First-principles data

Task: estimate the ωB97M-V//ωB97X-D3(BJ) result for the gas-phase ion-pair formation e⁻ + HfHF3 → HfF3⁺ + H⁻ + e⁻ (remark: not checked against measurements).
Answer: 0 K thermochemical threshold energy 10.68 eV

Q: What does r2SCAN give for a Ga atom (bonded to 5 O; 2.82 Å from the defect) at interstitial H (charge -1; as H on metal; nearest metals Ga at 1.7 Å, Ga at 1.8 Å, Ga at 2.3 Å, Ga at 2.8 Å and In at 3.3 Å) in amorphous In-Ga mixed oxide with a molar In-to-Ga ratio of 1:5 (remark: not checked against measurements; a learned potential made the glass; usually not the lowest form at this charge; without the cell's charged background, about 0.2 eV higher per unit of positive charge; with the core hole its sign may differ)?
A: The Ga 1s XPS binding energy shift (initial-state approximation) referenced to the mean of all Ga sites in the defect-free film is -0.27 eV and the initial-state contribution to the Ga 1s binding energy shift, referenced to the same atom with no defect present is -0.03 eV.

Task: estimate the PBEsol result for a 2-atom Ru cluster on Ru(0001), with a full layer of H in fcc hollows (putative ground state, reactive adsorption included) (remark: the same calculation in r2SCAN+rVV10 missed its lab check; it reacts with the surface, and a lower structure may well be missing).
Answer: energy per atom to break the cluster up completely into isolated adatoms on the surface 0.79 eV, per-atom energy with the bulk metal as zero 2.14 eV and E<sub>b</sub>/n relative to isolated gas-phase atoms (positive = bound) 5.63 eV

Q: What does r2SCAN give for Cu on Li's site in ferroelectric LiTaO3 (space group R3c)?
A: The Bader charge of the Cu atom in charge state +4 is 1.55 e, the Bader charge of the Cu atom in charge state +3 is 1.50 e, the Bader charge of the Cu atom in charge state +2 is 1.46 e, the Bader charge of the Cu atom in charge state +1 is 1.25 e and the Bader charge of the Cu atom in charge state 0 is 0.80 e.

Task: estimate the r2SCAN+rVV10 result for an unsupported 6-cation-layer ZrO<sub>2</sub> (110) slab cleaved from the tetragonal P42/nmc phase (indexed with a = 3.6 Å, b = 3.6 Å, c = 5.2 Å, 2 × (O → 2 F) per 26 Å² surface cell on each side) (remark: not checked against measurements; it may have no barrier to the lower form; only metastable).
Answer: out-of-plane distance between metal-ion layers 1 and 2, numbered from the termination with the higher vacuum level 2.676 Å, out-of-plane distance between metal-ion layers 2 and 3, numbered from the termination with the higher vacuum level 2.496 Å, out-of-plane distance between metal-ion layers 3 and 4, numbered from the termination with the higher vacuum level 2.574 Å, out-of-plane distance between metal-ion layers 4 and 5, numbered from the termination with the higher vacuum level 2.477 Å and out-of-plane distance between metal-ion layers 5 and 6, numbered from the termination with the higher vacuum level 2.752 Å

Task: estimate the optB88-vdW//rev-vdW-DF2 result for CH3N(CH3)CH2CN(CH2)CH3 adsorbed on Al/Co-terminated CoAl(110) (remark: the same calculation in rev-vdW-DF2 missed its lab check).
Answer: formation energy relative to CH<sub>4</sub>(g), NH<sub>3</sub>(g) and H<sub>2</sub>(g) 5.24 eV

Task: estimate the HSE06 result for B on Ge's site next to a vacancy of Si in zinc-blende SiGe (space group F-43m) (an ordered alloy, charge 0, spin 1/2, about Cs symmetry, nucleus: Si with 4 Ge at 2.40 to 2.41 Å, 6.08 Å from the atom with the most spin, mean of 2 alike) (remark: the isotropic part lacks core polarization).
Answer: ²⁹Si isotropic hyperfine coupling constant -12.5 MHz and axial spin-dipolar term b of the ²⁹Si A-tensor (A∥ = a<sub>iso</sub> + 2b) -2.51 MHz

Task: estimate the dielectric-dependent range-separated hybrid r2SCAN result for intralayer Li interstitial in free-standing monolayer 2H-MoTe<sub>2</sub> (remark: the defect holds the carrier little better than the perfect sheet does; such values missed their lab check).
Answer: ε(2-/-) − E<sub>v</sub> 2.04 eV, E<sub>c</sub> − ε(2-/-) -0.13 eV and (-1/-2) transition level referenced to vacuum -3.36 eV

Q: What does LAK on r2SCAN geometries give for a Zn atom (bonded to 4 O; 3.16 Å from the defect) at an O vacancy (charge +2; the missing O was bonded to 1 Ga and 2 Zn; nearest metals Zn at 2.3 Å, Ga at 2.3 Å, Ga at 3.0 Å, Zn at 3.2 Å and Ga at 3.8 Å) in InGaZnO<sub>4</sub> (amorphous, low density, 5.53 g/cm³) (remark: such values missed their lab check; a learned potential made the glass; includes a lasting rearrangement of the glass)?
A: The ⁶⁷Zn quadrupolar coupling constant C_Q is 34.6 MHz.

Task: estimate the scalar-relativistic CCSD(T) result for an isolated pair of neutral Li and In atoms (lowest electronic state found, spin-unrestricted) (remark: unlike r2SCAN's).
Answer: net unpaired electron count at an internuclear distance of 2.4 Å 0.00

Q: What does RPBE//r2SCAN+rVV10 give for the reaction Hf* + 4 F* + C2H6(g) → Hf vacancy + HfF3(C2H5)(g) + HF(g) at a top Hf atom (originally bonded to already come out onto the surface, 6.3 Å from its site, and has 6 F) on fluorinated (-111) facet of m-HfO<sub>2</sub> carrying 18.3 F per square nanometre (reconstructed surface, 1.31 nm² cell) (remark: r2SCAN+rVV10 missed its lab check on which materials etch; the surface has many rebuilt forms, and lower ones may exist; the surface is metastable, as it has a lower form)?
A: The overall reaction energy, normalized per atom removed is 3.35 eV.

Task: estimate the r2SCAN result for NiAl (CsCl prototype), Σ5 (310)[001] symmetric tilt GB, Zn on Ni site (area per solute atom of 0.78 nm²) (remark: not checked against measurements; the host has moments that may be an artifact).
Answer: ΔW<sub>sep</sub> per solute atom (Rice-Wang), as-cleaved solute site, negative for embrittlement -1.10 eV, solute-induced change in work of separation, without solute migration to a more stable surface site -0.23 J/m² and E<sub>seg</sub>^FS (substitutional in bulk NiAl → as-cleaved surface site, negative = bound) -1.74 eV

Q: What does r2SCAN-D4/SMD//B3LYP-D4 give for the aqueous cleavage of the Hf-O bond of Hf(OH)3-OAl(OH)2(H2O) (a cluster model of doped or mixed HfO2) by OH⁻ (hydrolysis reaction, 3 additional explicit waters, etchant concentration 1 mol/L) (remark: this method missed its lab check; the metal has fewer neighbors than in many solids, so may react far more easily than its film; the metal may hold too few waters; ωB97M-V's barriers on metals are below measured ones; forms with a further bridge, which can be much lower, were left out)?
A: The activation free energy at 25 °C (largest rise from the reactants or any earlier minimum) is 39.8 kJ mol⁻¹ and the log10 of the pseudo-first-order Eyring rate constant per bond in s⁻¹ at 25 °C and 1 mol/L etchant is 5.8.

Task: estimate the harmonic transition-state theory on optB88-vdW//rev-vdW-DF2 result for decomposition of adsorbed CHCHCHC(C)C to adsorbed CHCHCH and adsorbed CCC on Ni/Si-terminated NiSi(111) (remark: the same calculation in rev-vdW-DF2 missed its lab check on barriers).
Answer: log10(k<sub>1</sub>/s⁻¹), forward step, T = 200 °C 4.6, log10(k<sub>1</sub>/s⁻¹), forward step, T = 300 °C 6.1, log10(k<sub>1</sub>/s⁻¹), forward step, T = 400 °C 7.2 and common logarithm of the rate constant of the back reaction in s⁻¹ per site, at 300 °C and unit coverages 0.7

Task: estimate the transition-state theory on r2SCAN+rVV10 result for the ligand transfer F* + AlCl(CH3)2 → Cl* + AlF(CH3)2, which hands Cl to a top Ga atom (originally bonded to 3 F and 2 O; already with 2 Cl in place of as many F) on surface-fluorinated β-Ga<sub>2</sub>O<sub>3</sub>(010), 11.6 F nm⁻² (simulation cell with a 1.37 nm² cross-section parallel to the surface) (remark: this method missed its lab check on barriers; a higher saddle may lie on the way; the products lie above the transition state; the surface is metastable, as it has a lower form).
Answer: log10 of the rate constant (s⁻¹) from the adsorbed state at 150 °C 3.8, log10 of the rate constant (s⁻¹) from the adsorbed state at 250 °C 5.3 and log10 of the rate constant (s⁻¹) from the adsorbed state at 350 °C 6.4

Task: estimate the harmonic transition-state theory on RPBE//rev-vdW-DF2 result for the reaction Al(N(CH3)2)2(CH3O)* → Al(N(CH3)2)2* + CH3O* on Al-terminated Al3Ta(110).
Answer: log10(k<sub>1</sub>/s⁻¹), forward step, T = 200 °C 7.7, log10(k<sub>1</sub>/s⁻¹), forward step, T = 300 °C 8.8, log10(k<sub>1</sub>/s⁻¹), forward step, T = 400 °C 9.6, common logarithm of the rate constant of the back reaction in s⁻¹ per site, at 300 °C and unit coverages 10.1 and log10 of the fraction of gas-phase collisions with the surface that lead to reaction at 300 °C 0.0

Q: What does CCSD(T)//ωB97X-D3(BJ) give for the polar dissociation of an isolated SnOF<sub>2</sub> molecule to SnF<sub>2</sub>⁺ and O⁻ by electron impact (remark: not checked against measurements)?
A: The 0 K thermochemical threshold energy is 11.78 eV.

Task: estimate the HSE06 result for a vacant O site near the interface of SiO<sub>2</sub> on both polar faces of GaN (a-SiO<sub>2</sub>/GaN(0001) Ga-face, interface 1, 0.7 Å into the a-SiO<sub>2</sub>, site bonded to 2 Ga and 1 Si) (remark: one site in one model; a metastable level; this method missed its lab check; includes rebonding).
Answer: defect transition level above the valence band of GaN for charge +1 → 0, without lattice relaxation after the transition 2.89 eV, Franck-Condon relaxation energy in charge state 0 after the vertical transition from +1 1.39 eV, defect transition level above the valence band of GaN for charge 0 → +1, without lattice relaxation after the transition 0.27 eV, Franck-Condon relaxation energy in charge state +1 after the vertical transition from 0 1.23 eV and total mass-weighted displacement, +1/0 4.0 amu^½ Å

Q: What does r2SCAN-D4//ωB97X-D3(BJ) give for the gas-phase dissociative ionization e⁻ + SiH2(NsBu2) → SiH2 + NsBu2⁺ (rearranged) + 2 e⁻ (remark: not checked against measurements)?
A: The 0 K thermochemical threshold energy is 7.62 eV.

Q: What does scalar-relativistic LDA give for a pair of neutral Ag and Cs atoms in vacuum (lowest electronic state found, relative to the separated-atom limit) (remark: not checked against measurements)?
A: The V(r = 1.4 Å) is 48.06 eV, the V(r = 1.5 Å) is 31.42 eV, the V(r = 1.6 Å) is 20.42 eV, the V(r = 1.8 Å) is 8.169 eV, the V(r = 2 Å) is 2.638 eV and the V(r = 2.2 Å) is 0.090 eV.

Q: What does PBEsol on r2SCAN+rVV10 geometries give for the V(110)/w-AlN(0001)/V(110) capacitor in short circuit (single-domain film of 8 cation layers, sharp interfaces, bcc V electrodes strained to the film lattice) (remark: the same calculation in HSE06 missed its lab check)?
A: The electron injection barrier at the electrode from which the polarization points away is 1.44 eV, the electron SBH at the interface on the head side of the polarization vector is 2.41 eV, the p-type Schottky barrier with polarisation pointing away from the interface is 2.81 eV and the depth of the valence-band maximum below the electrode Fermi level (P toward the interface) is 1.84 eV.

Q: What does transition-state theory on optB88-vdW//r2SCAN+rVV10 (no better than guessing on published processes) give for the initial uptake of tetrakis(tert-butoxo)hafnium with no inhibitor on bare Mo(110) versus amorphous HfO2 with 6.7 OH per nm² (precursor at 10 Pa) (remark: r2SCAN+rVV10 missed its lab check on sticking probabilities; first steps on ideal surfaces, not a film's selectivity; one patch of a glass that a learned potential made; this approach missed its lab check on selectivity; uptake on Mo(110) may be too high)?
A: The log10 of the Mo(110)/HfO<sub>2</sub> uptake rate ratio at 150 °C is 0.0, the log10 of the Mo(110)/HfO<sub>2</sub> uptake rate ratio at 250 °C is 0.0 and the log10 of the Mo(110)/HfO<sub>2</sub> uptake rate ratio at 350 °C is 0.0.

Task: estimate the r2SCAN-D4/SMD//B3LYP-D4 result for the aqueous cleavage of the Si-Ge bond of SiH2(GeH3)-GeH3 (a cluster model of SiGe) by OH⁻ (3 further explicit waters, etchant at 1 mol/L, associative path) (remark: this method missed its lab check; no saddle was found, so a constrained structure stands in for it; in ωB97M-V/SMD it lies below a neighboring minimum, so is no barrier from that side).
Answer: relative free energy of TS2 at 25 °C (Si-Ge cleavage, separated reactants taken as zero) 36.3 kJ mol⁻¹

Task: estimate the B2GP-PLYP-D3(BJ)//ωB97X-D3(BJ) result for the gas-phase dissociative ionization e⁻ + MoI3 → MoI2 + I⁺ + 2 e⁻ (remark: not checked against measurements; includes a large, rough spin-orbit shift).
Answer: 0 K thermochemical threshold energy 13.06 eV

Task: estimate the rev-vdW-DF2//r2SCAN+rVV10 result for the etch step *AsH + HF(g) → F (on 2 Ga) + *AsH-H (HF splitting its H-F bond) on GaAs(100)-(2×2), ending in As dimers with one H each (simulation cell with a 1.28 nm² cross-section parallel to the surface) (remark: not checked against measurements).
Answer: activation energy from the adsorbed state 0.86 eV, E<sub>TS</sub> − E<sub>separated</sub> reactants 0.60 eV and activation barrier in the reverse direction 0.88 eV

Task: estimate the r2SCAN on r2SCAN+rVV10 geometries result for an I atom (bonded to Si) of intact adsorbed SiH2I2 on O-covered Ir(111) (0.25 ML, fcc sites, 2×2) (0.98 nm⁻² coverage) (remark: at best metastable, as a reacted form is lower).
Answer: atoms-in-molecules (AIM) charge on I in the ground state -0.49 e

Q: What does LAK on r2SCAN geometries give for an In atom (neighbours O at 2.05, 2.16, 2.18, 2.29 and 2.38 Å; nearest metal Zn at 3.13 Å; 2.13 Å from the defect) at an O vacancy (charge +1; the missing O was bonded to 4 In; nearest metals In at 1.9 Å, In at 2.1 Å, In at 2.1 Å, In at 2.5 Å and Zn at 3.2 Å) in amorphous 5:1:3 indium-gallium-zinc oxide (remark: not checked against measurements; a learned potential made the glass; the structure isn't a minimum in HSE06; it may ionize in a larger cell; the isotropic part lacks core polarization; this form is never the stable one in HSE06)?
A: The Fermi contact term for ¹¹⁵In is 881 MHz, the ¹¹⁵In hyperfine coupling tensor principal component (smallest in magnitude) is 851 MHz, the ¹¹⁵In hyperfine coupling tensor principal component (intermediate in magnitude) is 854 MHz and the principal hyperfine parameter A<sub>ii</sub> of ¹¹⁵In (largest in magnitude) is 939 MHz.

Task: estimate the r2SCAN result for an interstitial gallium atom in Si (silicon) (lowest-energy configuration for each charge state).
Answer: one third of the trace of the isotropic elastic dipole tensor, Tr(P)/3, in the +1 charge state with the Fermi energy at the valence-band edge (positive if the defect expands the lattice) 8.5 eV

Task: estimate the r2SCAN result for a Zn atom (bonded to 4 O; 3.38 Å from the defect) at an O vacancy holding two H (charge 0; as two H on metals; the missing O was bonded to 1 In, 1 Ga and 2 Zn; nearest metals In at 1.9 Å, Zn at 2.4 Å, Zn at 2.4 Å, Ga at 2.7 Å and Zn at 3.4 Å) in amorphous 1:1:2 indium-gallium-zinc oxide (remark: such values missed their lab check; a learned potential made the glass; includes a lasting rearrangement of the glass).
Answer: ⁶⁷Zn quadrupolar coupling constant C_Q 33.4 MHz and η (EFG) 0.62

Task: estimate the B2GP-PLYP-D3(BJ)//ωB97X-D3(BJ) result for the gas-phase dissociative electron attachment e⁻ + Mo(acac)2 → Mo(acac)⁻ + acac (acac: acetylacetonato) (remark: not checked against measurements; a ground state's spin is unsure).
Answer: 0 K thermochemical threshold energy 5.03 eV

Q: What does HSE06 ΔSCF on r2SCAN+rVV10 geometries give for a surface O atom (bonded to H and Si, and to Al of the adsorbate; donating an H bond to O; 0.1 Å above the adsorbate-free surface's top heavy atom) beside intact adsorbed AlCl3 on α-quartz SiO<sub>2</sub>(0001) with a geminal silanol surface concentration of 9.7 × 10¹⁴ cm⁻² (0.70 nm⁻² coverage) (remark: its lab check passed, but had no case like this)?
A: The O 1s BE (vs. E<sub>vac</sub> of the adsorbate-free surface, one-point calibration to experiment) is 539.52 eV and the binding energy offset of the oxygen 1s photoemission peak from the substrate's own peak is 1.54 eV.

Q: What does r2SCAN+rVV10 give for the reaction O-H* + MoCl5 → O-MoCl4* + HCl on amorphous WO3 with 4.1 OH per nm² (a model of tungsten's native oxide) (1.46 nm² cell) (remark: one patch of a glass that a learned potential made)?
A: The d<sub>TS</sub>(H–Cl) of the bond formed in the reaction is 1.30 Å, the d<sub>TS</sub>(Mo–O) of the bond formed in the reaction is 1.98 Å, the d<sub>TS</sub>(O–H) of the bond cleaved in the reaction is 2.55 Å, the d<sub>TS</sub>(Mo–Cl) of the bond cleaved in the reaction is 3.50 Å, the lower limit of the transition-state imaginary frequency is 33 1/cm and the zero-point vibrational energy (ZPVE) correction to the transition-state energy vs separated reactants is -0.05 eV.